Calculated properties

monoclinic ordered BaNa$_{2}$SnSe$_{0.5}$S$_{2.5}$Te [Cm] was studied in r²SCAN, where its theoretical band gap equals 2.30 eV.
27H-SiC [P3m1] (+1% biaxial strain in the (0001) plane) was studied in r²SCAN, where its theoretical band gap equals 2.30 eV. In experiments on unstrained SiC (6H, P63mc), the band gap is 3.0 eV (298 K).
Within HSE, SrCaAg4Ge2S8 [P222] is found to have a theoretical band gap of 1.33 eV.
hexagonal TaRuCo [P6$_{3}$/mmc] was studied in LDA, where its theoretical band gap equals 0.00 eV.
ScInAl2N4 [P3m1] (-3% uniaxial strain along [0001], other dimensions held) was studied in r²SCAN, where its theoretical band gap equals 2.34 eV.
Within HISS, tetragonal Mn$_{2}$Ir$_{2}$Co$_{2}$GaSi [P$\bar{4}$m2] ((001) biaxial strain, ε = +0.75%) is found to have a theoretical band gap of 0.00 eV.
triclinic C$_{4}$N$_{5}$S$_{3}$ [P$\bar{1}$] (uniaxially strained by -2% along [010]) was studied in HSE12, where its theoretical band gap equals 0.00 eV.
Within r²SCAN, monoclinic MgSnAs$_{2}$O$_{8}$ [C2/m] (using the MgSnP$_{2}$O$_{8}$ cell parameters) is found to have a theoretical band gap of 2.62 eV.
Within SOGGA, tetragonal ZnV$_{2}$O$_{4}$ ((001) biaxial strain, ε = +2%) is found to have a theoretical band gap of 0.00 eV.
Within TM, triclinic C$_{9}$H$_{7}$As$_{3}$ [P$\bar{1}$] (under 1 GPa pressure) is found to have a theoretical band gap of 0.77 eV.
trigonal Hg6SSeTe4 [P3m1, trigonal] was studied in HSE, where its theoretical band gap equals 0.00 eV.
Within r²SCAN, Fe8Ag [I4/mmm] (-1.2% biaxial strain in the (001) plane) is found to have a theoretical band gap of 0.00 eV.
tetragonal Pd$_{4}$SnSb [P4mm] (using the Ag$_{4}$SnSb cell parameters) was studied in LDA, where its theoretical band gap equals 0.00 eV.
monoclinic AuCl$_{3}$ [P2$_{1}$/c] (+1.5% shear, axes [001] and [010]) was studied in PBEsol+D3(BJ), where its theoretical band gap equals 0.94 eV.
Within HSE, orthorhombic LaZr$_{2}$Pb [Cmcm] (using the LaZr$_{2}$Sn cell parameters) is found to have a theoretical band gap of 0.00 eV.
orthorhombic Ba$_{2}$HgAs$_{2}$ [Cmc2$_{1}$] was studied in HSE, where its theoretical band gap equals 0.63 eV.
trigonal ordered In$_{0.25}$Al$_{0.75}$Sb$_{0.25}$As$_{0.75}$ [P3m1] ((0001) biaxial strain, ε = -1%) was studied in HSE, where its theoretical band gap equals 1.22 eV.
α-cristobalite GeO2 [P41212] (+1% uniaxial strain along [100]) was studied in HSE, where its theoretical band gap equals 5.54 eV. In the lab, unstrained GeO2 (rutile, P42/mnm) shows a band gap of 4.6 eV.
FeB-type TiB (uniaxially strained by +3% along [100]) was studied in HSE, where its theoretical band gap equals 0.00 eV. As measured, unstrained TiB (Pnma) has a band gap of 0 eV (a metal, no gap).
Within GGA-PBEsol, Sc4Ru3Pd [P4/mmm] is found to have a theoretical band gap of 0.00 eV.
LaEuAg2Cu2Ge4 [C222, No. 21] (on the lattice of SrEuAg2Cu2Ge4) was studied in HSE, where its theoretical band gap equals 0.00 eV.
Within HSE06+D3, triclinic C$_{11}$H$_{24}$Cl$_{6}$Ga$_{2}$Te$_{2}$ [P$\bar{1}$] is found to have a theoretical band gap of 5.08 eV.
Within GGA-PBEsol, tetragonal Ca$_{2}$TiO$_{4}$ [I4/mmm] is found to have a theoretical band gap of 1.90 eV.
trigonal Rh$_{4}$NiCu$_{5}$ [P3m1] ((0001) biaxial strain, ε = -1%) was studied in GGA-PBEsol, where its theoretical band gap equals 0.00 eV.
Within HSE03, Hf2TaMn3 [R-3m] is found to have a theoretical band gap of 0.00 eV.
orthorhombic EuZnIn [Imm2] ((001) biaxial strain, ε = +0.8%) was studied in r²SCAN, where its theoretical band gap equals 0.00 eV.
Within GGA-PBEsol, SnGeSTe [Pm] is found to have a theoretical band gap of 0.37 eV.
monoclinic BaSeF$_{6}$ [C2] was studied in HSE12s, where its theoretical band gap equals 5.92 eV.
trigonal Bi$_{4}$P$_{2}$Se$_{3}$ [P$\bar{3}$m1] was studied in HSE12, where its theoretical band gap equals 0.85 eV.
rhombohedral As2Ga2S3Te3 [R3m, No. 160] was studied in HSE, where its theoretical band gap equals 0.00 eV.
Within TM, rhombohedral Sc$_{4}$InY$_{2}$N$_{7}$ [R$\bar{3}$m] (under 4.5 GPa pressure) is found to have a theoretical band gap of 0.33 eV.
Within HSE, tetragonal Ca$_{2}$LaInSi [I4mm] ((001) biaxial strain, ε = -0.5%) is found to have a theoretical band gap of 0.00 eV.